Within r2SCAN meta-GGA, BaAl2ZrO6 (barium aluminum zirconium oxide) (C2/c, No. 15) is found to have an average volume per atom of 14 A^3/atom.